Computed values

At the r2SCAN meta-GGA level, La4CaSrO8 (Amm2) shows a calculated smallest direct gap of 3.145 eV.
According to HSE06 hybrid DFT, ordered HgTe0.5S0.5 (P1) has a calculated smallest direct gap of 1.340 eV.
At the HSE06 hybrid DFT level, tellurium trioxide (TeO3) (R-3c) (uniaxial [0001] strain of -0.8%) shows a calculated smallest direct gap of 3.065 eV, a hole mass (harmonic mean over directions) of 3.784 m_e, an energy relative to the unstrained cell of 0.522 meV/atom and a uniaxial stress, positive in tension of -1.768 GPa.
At the mBEEF level, Cd8SeS3Te4 (Pm) (at 2 gigapascals) shows a calculated smallest direct gap of 0.629 eV.
At the HSE06 hybrid DFT level, Cu2Mg2Ba3As4 (P-3m1) (uniaxial [11-20] strain of +2%) shows a calculated smallest direct gap of 1.245 eV, an energy relative to the unstrained cell of 2.716 meV/atom and a uniaxial stress, positive in tension of 1.786 GPa.
According to HSE06 hybrid DFT, potassium tetrachloroaurate (KAuCl4) (C2/c) has a calculated smallest direct gap of 3.212 eV.
At the DFT (PBEsol) level, TeSeO4 (Ima2) (-4.5% biaxial strain in the (100) plane, other dimensions held) shows a calculated smallest direct gap of 2.618 eV.
According to rVV10, C6F6 (P21/c) has a calculated smallest direct gap of 3.095 eV.